Simulation summary

r2SCAN meta-GGA predicts that WC-type molybdenum phosphide has a root-mean-square Fermi velocity of 6.73 10⁵ m/s, a plasma frequency along a of 5.21 eV, a plasma frequency along b of 5.21 eV and a plasma frequency along c of 6.06 eV.